DFT results

monoclinic HfO2 in P21/c, Al on Hf's site next to interstitial H, net spin 1 μB at charge -1 and 0 μB at charge -2, in a metastable form at charge -1
functional: HISS
remark: one charge is never the lowest (negative U); it has rearranged away from the named sites
configuration coordinate displacement ΔQ for the -1/-2 transition: 3.75 amu^½ Å
largest shift in atomic position between the relaxed -1 and -2 charge states: 0.75 Å

diamond cubic Si in Fd-3m, interstitial Mo, net spin 1 μB at charge +1 and 0 μB at charge 0
functional: DD-r²SCAN
configuration coordinate displacement ΔQ for the +1/0 transition: 0.97 amu^½ Å
largest shift in atomic position between the relaxed +1 and 0 charge states: 0.07 Å